## InAl3Sb2As2 in Cm, +0.8% biaxial strain in the (010) plane
HSE06 results
calculated band-gap energy: 0.54 eV